First-principles data

According to r2SCAN+U, Cr4F11O (#1) has a magnetization of 0.70 T.
According to r2SCAN+U+rVV10, Cl6CrGd (#5) has a magnetization of 0.22 T.
According to r²SCAN, MnPd6Rh (#12) has a magnetization of 0.25 T and a Fermi-level spin polarization of -50 %.
According to r²SCAN, FeGeMn (#189) has a magnetization of 1.55 T and a Fermi-level spin polarization of -67 %.
According to r²SCAN, B6Ta2V (#191) has a magnetization of 0.18 T and a Fermi-level spin polarization of 21 %.
At the r2SCAN+U level, CsF6Mo (#71) shows a magnetization of 0.049 T.
According to r²SCAN, NbO6Sr2Zn (#148) has a magnetization of 0.093 T and a Fermi-level spin polarization of -86 %.
At the r²SCAN level, Au3BiPd12 (#123) shows a magnetization of 0.050 T and a Fermi-level spin polarization of -16 %.
According to r2SCAN+rVV10, PuRb3Se6Y2 (#12) has a magnetization of 0.16 T.
According to r²SCAN, Co2FeTa2Ti5 (#127) has a magnetization of 0.026 T and a Fermi-level spin polarization of 6 %.
At the r2SCAN+U level, Mn3(PO4)2 (P21/c) shows a magnetization of 0.37 T.
According to r2SCAN+U, sodium hexachlorotitanate(III) (#14) has a magnetization of 0.051 T.
According to r2SCAN+rVV10, NbS4Se2V2 (#156) has a magnetization of 0.059 T and a Fermi-level spin polarization of 8 %.
According to r²SCAN, FeRh4Zn2Si (P4/mmm) has a magnetization of 0.51 T and a Fermi-level spin polarization of -7 %.
According to r2SCAN+U, SrZnNiF6 (P-31c) has a magnetization of 0.18 T.
At the r²SCAN level, Ru2TaZr (#123) shows a magnetization of 0.072 T and a Fermi-level spin polarization of 39 %.